First-principles data

## Nb₃KO₈ in Cmcm, no. 63, Mo atom occupying a Nb lattice site, site 8f at 0 0.37 0.06, in the growth that favours it most
r2SCAN with HSE06 band edges results
formation energy (charge +1, Fermi level at VBM): -3.02 eV
formation energy (charge 0, Fermi level at VBM): 0.12 eV
formation energy (charge -1, Fermi level at VBM): 4.18 eV

## scheelite-type TcKO₄ in I4₁/a, no. 88, vanadium atom occupying a Tc lattice site, in the growth that favours it most
r2SCAN with HSE06 band edges results
formation energy (charge +1, Fermi level at VBM): 0.46 eV
formation energy (charge 0, Fermi level at VBM): 2.80 eV
formation energy (charge -1, Fermi level at VBM): 5.90 eV
formation energy (charge -2, Fermi level at VBM): 10.52 eV

## Tl3BSe3 in P21/m, interstitial B, in the growth that favours it most
r2SCAN+rVV10 with HSE06 band edges results
remark: further charges may be stable
formation energy (charge +3, Fermi level at VBM): 1.63 eV
formation energy (charge +2, Fermi level at VBM): 1.82 eV
formation energy (charge +1, Fermi level at VBM): 1.95 eV
formation energy (charge 0, Fermi level at VBM): 2.48 eV
formation energy (charge -1, Fermi level at VBM): 3.33 eV

## Ta₂O₅ in Cm, no. 8, Nb atom occupying a Ta lattice site, site 2a at 0.48 0 0.45, in the growth that favours it most
r2SCAN with HSE06 band edges results
remark: further charges may be stable
formation energy (charge 0, Fermi level at VBM): 1.89 eV
formation energy (charge -1, Fermi level at VBM): 6.11 eV
formation energy (charge -2, Fermi level at VBM): 11.22 eV

## Ca6GaN5 in P63/mcm, Ca vacancy, in the growth that favours it most
r2SCAN with HSE06 band edges results
formation energy (charge 0, Fermi level at VBM): 3.71 eV

## Sb₂O₃ in Pccn, no. 56, Fe atom occupying a Sb lattice site, in the growth that favours it most
r2SCAN with HSE06 band edges results
remark: further charges may be stable
formation energy (charge +1, Fermi level at VBM): 0.91 eV
formation energy (charge 0, Fermi level at VBM): 1.50 eV

## VK₃O₃S in P2₁/m, no. 11, Mn atom occupying a vanadium lattice site, in the growth that favours it most
r2SCAN with HSE06 band edges results
remark: further charges may be stable
formation energy (charge +2, Fermi level at VBM): 0.87 eV
formation energy (charge +1, Fermi level at VBM): 0.44 eV
formation energy (charge 0, Fermi level at VBM): 1.14 eV
formation energy (charge -1, Fermi level at VBM): 4.37 eV

## La4N2Se3 in C2/c, F on Se's site, site 4e at 0 0.4 0.25, in the growth that favours it most
r2SCAN+rVV10 with HSE06 band edges results
remark: further charges may be stable
formation energy (charge +1, Fermi level at VBM): -1.57 eV
formation energy (charge 0, Fermi level at VBM): 0.78 eV

## PdLaSbO₆ in P312, no. 149, Sb-on-Pd antisite defect, in equilibrium with the phases into which the crystal would decompose
r2SCAN with HSE06 band edges results
remark: further charges may be stable
formation energy (charge 0, Fermi level at VBM): 0.07 eV

## BaZn₂P₂O₈ in P2₁/c, no. 14, La atom occupying a Ba lattice site, in the growth that favours it most
r2SCAN with HSE06 band edges results
remark: further charges may be stable
formation energy (charge +1, Fermi level at VBM): -2.84 eV

## β-SrNH, H vacancy, in the growth that favours it most
r2SCAN with HSE06 band edges results
formation energy (charge +3, Fermi level at VBM): -2.00 eV
formation energy (charge +2, Fermi level at VBM): -0.99 eV
formation energy (charge +1, Fermi level at VBM): 0.80 eV
formation energy (charge 0, Fermi level at VBM): 1.23 eV
formation energy (charge -1, Fermi level at VBM): 2.40 eV

## AuBaSF in Cmme, no. 67, Ba-on-Au antisite defect, in the growth that favours it most
r2SCAN with HSE06 band edges results
remark: further charges may be stable
formation energy (charge +1, Fermi level at VBM): 1.28 eV

## WSrBa₂O₆ in R3̄, no. 148, vanadium atom occupying a W lattice site, in the growth that favours it most
r2SCAN with HSE06 band edges results
formation energy (charge +2, Fermi level at VBM): -0.51 eV
formation energy (charge +1, Fermi level at VBM): 0.32 eV
formation energy (charge 0, Fermi level at VBM): 2.10 eV

## YTa3N6 in P21/m, Y vacancy, in equilibrium with the phases into which the crystal would decompose
r2SCAN with HSE06 band edges results
formation energy (charge +1, Fermi level at VBM): 2.75 eV

## V2O3(SeO3)2 in P21/c, Mn on V's site, site 4e at 0.04 0.17 0.43, in the growth that favours it most
r2SCAN+rVV10 with HSE06 band edges results
remark: further charges may be stable
formation energy (charge +1, Fermi level at VBM): 0.98 eV
formation energy (charge 0, Fermi level at VBM): 2.01 eV
formation energy (charge -1, Fermi level at VBM): 3.91 eV

## Al3O3N in R-3m, S on N's site, in the growth that favours it most
r2SCAN with HSE06 band edges results
formation energy (charge +1, Fermi level at VBM): -1.21 eV

## CdHgMg₂S₄ in I4̄2m, no. 121, N atom occupying a S lattice site, in the growth that favours it most
r2SCAN with HSE06 band edges results
formation energy (charge 0, Fermi level at VBM): 4.38 eV

## Ga₅P₃Se₃ in Pmm2, no. 25, Mn atom occupying a Ga lattice site, site 2g at 0 0.34 0.01, in the growth that favours it most
r2SCAN with HSE06 band edges results
formation energy (charge 0, Fermi level at VBM): 0.71 eV
formation energy (charge -1, Fermi level at VBM): 1.23 eV

## ScF₃ in Pm3̄m, no. 221, Hf atom occupying a Sc lattice site, in the growth that favours it most
r2SCAN with HSE06 band edges results
remark: further charges may be stable
formation energy (charge +1, Fermi level at VBM): -6.92 eV
formation energy (charge 0, Fermi level at VBM): 0.55 eV

## TiSrN₂ in P4/nmm, no. 129, S atom occupying a N lattice site, site 2c at 0.25 0.25 0.68, in the growth that favours it most
r2SCAN with HSE06 band edges results
remark: further charges may be stable
formation energy (charge +1, Fermi level at VBM): 0.16 eV

## MgGe₂O₅ in P1̄, no. 2, N atom occupying an O lattice site, site 2i at 0.41 0.2 0.0, in the growth that favours it most
r2SCAN with HSE06 band edges results
formation energy (charge +2, Fermi level at VBM): -0.16 eV

## BaSiP₂O₈ in C2/m, no. 12, Pr atom occupying a Ba lattice site, in the growth that favours it most
r2SCAN with HSE06 band edges results
formation energy (charge +1, Fermi level at VBM): -2.06 eV
formation energy (charge 0, Fermi level at VBM): 3.42 eV
formation energy (charge -1, Fermi level at VBM): 9.69 eV
formation energy (charge -2, Fermi level at VBM): 16.30 eV
formation energy (charge -3, Fermi level at VBM): 23.64 eV

## LaV2O6(IO3) in Pbcm, interstitial V, in equilibrium with the phases into which the crystal would decompose
r2SCAN with HSE06 band edges results
remark: further charges may be stable
formation energy (charge +5, Fermi level at VBM): -4.51 eV
formation energy (charge +4, Fermi level at VBM): -3.17 eV
formation energy (charge +3, Fermi level at VBM): -0.98 eV
formation energy (charge +2, Fermi level at VBM): 0.85 eV

## Y₂OS₂ in P2₁/c, no. 14, O-on-S antisite defect, site 4e at 0.18 0.63 0.58, in the growth that favours it most
r2SCAN with HSE06 band edges results
formation energy (charge +1, Fermi level at VBM): 1.05 eV
formation energy (charge 0, Fermi level at VBM): 1.37 eV

## Mg4Sb2O9 in P-3c1, W on Sb's site, in the growth that favours it most
r2SCAN with HSE06 band edges results
remark: further charges may be stable
formation energy (charge +1, Fermi level at VBM): -2.95 eV

## Tl₂TeO₃ in P2₁/c, no. 14, Nb atom occupying a Te lattice site, in the growth that favours it most
r2SCAN+rVV10 with HSE06 band edges results
formation energy (charge +1, Fermi level at VBM): -0.02 eV
formation energy (charge 0, Fermi level at VBM): 2.03 eV
formation energy (charge -1, Fermi level at VBM): 3.55 eV

## RbSn₂P₃O₁₂ in R3̄, no. 148, Sb atom occupying a Sn lattice site, site 6c at 0 0 0.34, in the growth that favours it most
r2SCAN with HSE06 band edges results
formation energy (charge 0, Fermi level at VBM): 1.17 eV

## ilmenite-type ZnTiO3 in R-3, Fe on Zn's site, in the growth that favours it most
r2SCAN with HSE06 band edges results
remark: further charges may be stable
formation energy (charge 0, Fermi level at VBM): 0.27 eV

## SrSc2O4 in Pnma, interstitial Sc, in the growth that favours it most
r2SCAN with HSE06 band edges results
formation energy (charge +1, Fermi level at VBM): 1.79 eV

## Ba3Y2O6 in I4/mmm, interstitial Ba, in the growth that favours it most
r2SCAN with HSE06 band edges results
remark: further charges may be stable
formation energy (charge +2, Fermi level at VBM): -5.15 eV

## In2AlSb3 in I-4m2, Mn on In's site, in the growth that favours it most
r2SCAN+rVV10 with HSE06 band edges results
formation energy (charge 0, Fermi level at VBM): 0.98 eV
formation energy (charge -1, Fermi level at VBM): 1.10 eV

## CrVO4-type InPO₄ in Cmcm, no. 63, In interstitial, in the growth that favours it most
r2SCAN with HSE06 band edges results
remark: further charges may be stable
formation energy (charge +1, Fermi level at VBM): 0.08 eV